DFT results

Compound & Space group & Functional & Calculated band gap [eV] \\
\hline
USb2O6 & C2/m, No. 12 & r²SCAN+rVV10 & 1.42 \\
NaTl2LuF6 & C2/m, No. 12 & HSE06 & 5.64 \\